Calculated properties

B1 barium oxide, (100) facet by r2SCAN meta-GGA → specific surface energy 0.39 J/m2
monoclinic K2Sr14Ge3Te9 in P2, (10-1) facet by r2SCAN+rVV10 → specific surface energy 0.63 J/m2
W3Mo3Al2 in R32, (01-12) surface by r2SCAN meta-GGA → specific surface energy 3.13 J/m2
hexagonal HfW4C5 in P63/mmc, (10-11) facet by r2SCAN meta-GGA → specific surface energy 3.40 J/m2
monoclinic Be3GePN5 in C2, (11-2) facet by r2SCAN meta-GGA (remark: may be polar) → specific surface energy 2.77 J/m2
TaMo7Ge4Si12 in P4/mmm, (001) surface by r2SCAN meta-GGA → specific surface energy 1.54 J/m2
rhombohedral Hf2W3Re in R-3m, (11-20) facet by r2SCAN meta-GGA → specific surface energy 3.33 J/m2
hexagonal BaAuGe in P63/mmc, (10-12) facet by r2SCAN meta-GGA → specific surface energy 0.60 J/m2
hexagonal MoBeB in P63/mmc, (10-13) facet by DFT-LDA → specific surface energy 3.19 J/m2
Ti6C2N in P42/mnm, (210) surface by r2SCAN meta-GGA → specific surface energy 2.42 J/m2
monoclinic Cs2AuH2 in P21/m, (010) facet by r2SCAN+rVV10 → specific surface energy 0.19 J/m2
hexagonal YZrRe3Os in P-6m2, (10-12) facet by r2SCAN meta-GGA → specific surface energy 2.62 J/m2
hexagonal Sc2GeN in P63/mmc, (10-11) facet by r2SCAN meta-GGA → specific surface energy 1.50 J/m2
monoclinic LiAl5Sb4Te2 in C2, (021) facet by r2SCAN+rVV10 → specific surface energy 0.64 J/m2
GeOs4Te7 in R3, (11-20) surface by r2SCAN meta-GGA → specific surface energy 1.03 J/m2
rhombohedral TiVO3 in R3c, (10-14) facet by r2SCAN meta-GGA (remark: may be polar) → specific surface energy 1.71 J/m2
hexagonal GeNb2MoS6 in P63/mcm, (0001) facet by r2SCAN+rVV10 → specific surface energy 0.29 J/m2
rhombohedral Ba2Cu3Ag14 in R-3m, (0001) facet by r2SCAN meta-GGA → specific surface energy 0.87 J/m2
Co5Ga in C2/m, (310) surface by r2SCAN meta-GGA → specific surface energy 1.96 J/m2
orthorhombic Ba3ZnO4 in Cmm2, (110) facet by r2SCAN meta-GGA → specific surface energy 0.78 J/m2
orthorhombic Li12Mg5Zn4S15 in Imm2, (011) facet by r2SCAN meta-GGA (remark: may be polar) → specific surface energy 0.61 J/m2
triclinic Sc4Nb4F27 in P-1, (210) facet by r2SCAN meta-GGA → specific surface energy 0.54 J/m2
orthorhombic Tm2Ni3Si5 in Ibam, (021) facet, NSP calculation by r2SCAN meta-GGA → specific surface energy 1.60 J/m2
orthorhombic ordered Na0.5Li0.5SbSe2 in Imma, (110) facet by r2SCAN+rVV10 → specific surface energy 0.33 J/m2